Q: What does DFT (r2SCAN) give for trigonal Bi2InO6 (P321)?
A: The In 5p PDOS per atom integrated over occupied states is 0.7, the In 5p-band center vs. EF (occupied states) is -3.99 eV, the O 2p PDOS per atom integrated over occupied states is 4.9 and the O 2p-band center vs. EF (occupied states) is -3.10 eV.

Q: What does r²SCAN+rVV10 give for orthorhombic Sb2ScY3 (Immm)?
A: The Y 4d PDOS per atom integrated over occupied states is 2.2, the Y 4d-band center vs. EF (occupied states) is -1.88 eV, the Sc 3d PDOS per atom integrated over occupied states is 1.9, the Sc 3d-band center vs. EF (occupied states) is -1.26 eV, the Sb 5s PDOS per atom integrated over occupied states is 1.5 and the Sb 5s-band center vs. EF (occupied states) is -9.98 eV.

Q: What does DFT (r2SCAN) give for orthorhombic Ga3La2Pd (Fmmm)?
A: The La 5d PDOS per atom integrated over occupied states is 2.0, the La 5d-band center vs. EF (occupied states) is -2.06 eV, the La 4f PDOS per atom integrated over occupied states is 0.1, the La 4f-band center vs. EF (occupied states) is -1.40 eV, the Pd 4d PDOS per atom integrated over occupied states is 9.2 and the Pd 4d-band center vs. EF (occupied states) is -3.05 eV.

Task: estimate the r²SCAN+rVV10 result for La4SnSbS2 (P2/m).
Answer: S 3p PDOS per atom integrated over occupied states 4.6 and S 3p-band center vs. EF (occupied states) -4.28 eV

Task: estimate the DFT (r2SCAN) result for rhombohedral Ni2PSr (R-3m).
Answer: Ni 3d PDOS per atom integrated over occupied states 9.0, Ni 3d-band center vs. EF (occupied states) -2.11 eV, P 3p PDOS per atom integrated over occupied states 4.2 and P 3p-band center vs. EF (occupied states) -4.73 eV

Q: What does DFT (r2SCAN) give for monoclinic Ga2La3Ni4 (C2/m)?
A: The La 5d PDOS per atom integrated over occupied states is 2.3, the La 5d-band center vs. EF (occupied states) is -2.15 eV, the La 4f PDOS per atom integrated over occupied states is 0.2, the La 4f-band center vs. EF (occupied states) is -1.61 eV, the Ni 3d PDOS per atom integrated over occupied states is 8.8 and the Ni 3d-band center vs. EF (occupied states) is -1.89 eV.

Q: What does r²SCAN+U give for orthorhombic Fe2O8OsSc (Cmmm)?
A: The O 2p PDOS per atom integrated over occupied states is 4.9 and the O 2p-band center vs. VBM (occupied states) is -3.38 eV.

Task: estimate the DFT (r2SCAN) result for trigonal Au6GaY2 (P-3m1).
Answer: Y 4d PDOS per atom integrated over occupied states 2.0, Y 4d-band center vs. EF (occupied states) -3.17 eV, Au 5d PDOS per atom integrated over occupied states 9.6, Au 5d-band center vs. EF (occupied states) -4.88 eV, Ga 4s PDOS per atom integrated over occupied states 1.3 and Ga 4s-band center vs. EF (occupied states) -7.16 eV

Task: estimate the DFT (r2SCAN) result for orthorhombic Co3La (Pmmn).
Answer: La 5d PDOS per atom integrated over occupied states 2.3, La 5d-band center vs. EF (occupied states) -2.21 eV, La 4f PDOS per atom integrated over occupied states 0.2, La 4f-band center vs. EF (occupied states) -1.80 eV, Co 3d PDOS per atom integrated over occupied states 7.7 and Co 3d-band center vs. EF (occupied states) -2.61 eV

Task: estimate the DFT (r2SCAN) result for Sc4MgRh2Ga (R-3m).
Answer: Sc 3d PDOS per atom integrated over occupied states 1.9, Sc 3d-band center vs. EF (occupied states) -1.97 eV, Rh 4d PDOS per atom integrated over occupied states 8.4, Rh 4d-band center vs. EF (occupied states) -2.65 eV, Ga 4s PDOS per atom integrated over occupied states 1.3 and Ga 4s-band center vs. EF (occupied states) -6.66 eV

Task: estimate the DFT (r2SCAN) result for cubic AgCuLaY (F-43m).
Answer: La 5d PDOS per atom integrated over occupied states 2.5, La 5d-band center vs. EF (occupied states) -1.86 eV, La 4f PDOS per atom integrated over occupied states 0.2, La 4f-band center vs. EF (occupied states) -1.51 eV, Y 4d PDOS per atom integrated over occupied states 2.0 and Y 4d-band center vs. EF (occupied states) -1.76 eV

Task: estimate the r²SCAN+rVV10 result for γ-In2S3 (P-3m1).
Answer: In 5s PDOS per atom integrated over occupied states 0.9, In 5s-band center vs. VBM (occupied states) -5.66 eV, In 5p PDOS per atom integrated over occupied states 1.5, S 3p PDOS per atom integrated over occupied states 4.6 and S 3p-band center vs. VBM (occupied states) -2.01 eV

Q: What does r²SCAN+rVV10 give for C17H12FNO3 (P21)?
A: The C 2p PDOS per atom integrated over occupied states is 2.7, the C 2p-band center vs. VBM (occupied states) is -5.09 eV, the H 1s PDOS per atom integrated over occupied states is 0.7, the H 1s-band center vs. VBM (occupied states) is -5.92 eV, the O 2p PDOS per atom integrated over occupied states is 4.3 and the O 2p-band center vs. VBM (occupied states) is -4.95 eV.

Q: What does DFT (r2SCAN) give for rhombohedral K3O8SnTl3 (R-3m)?
A: The K 3p PDOS per atom integrated over occupied states is 5.9, the K 3p-band center vs. VBM (occupied states) is -12.13 eV, the Tl 6s PDOS per atom integrated over occupied states is 0.8, the Tl 6s-band center vs. VBM (occupied states) is -4.91 eV, the Tl 6p PDOS per atom integrated over occupied states is 0.7 and the Tl 6p-band center vs. VBM (occupied states) is -2.48 eV.

Task: estimate the DFT (r2SCAN) result for trigonal Ga6In2Sn (P-3m1).
Answer: In 5s PDOS per atom integrated over occupied states 1.4, In 5s-band center vs. EF (occupied states) -3.80 eV, In 5p PDOS per atom integrated over occupied states 1.3, In 5p-band center vs. EF (occupied states) -4.03 eV, Ga 4s PDOS per atom integrated over occupied states 1.2 and Ga 4s-band center vs. EF (occupied states) -5.66 eV

Task: estimate the DFT (r2SCAN) result for hexagonal BCaNi3Pt (P6/mmm).
Answer: Ni 3d PDOS per atom integrated over occupied states 8.9, Ni 3d-band center vs. EF (occupied states) -1.92 eV, Pt 5d PDOS per atom integrated over occupied states 9.2, Pt 5d-band center vs. EF (occupied states) -2.92 eV, B 2p PDOS per atom integrated over occupied states 2.8 and B 2p-band center vs. EF (occupied states) -4.27 eV